DFT results

Within rev-vdW-DF2, transfer of the CF₃C(O)CC(CF₃)O ligand from adsorbed Rh(CF₃C(O)CC(CF₃)O) to the Rh(100) surface, giving Rh* and CF₃C(O)CC(CF₃)O* is found to have a Rh-F bond length in the transition state (breaking bond) of 3.04 Å, an abs(ν_imag) at the TS, rigid slab of 74 cm^-1, a net adsorbate charge at the transition state from Bader analysis of -1.15 e and a ZPE correction to Ea,fwd of -0.01 eV.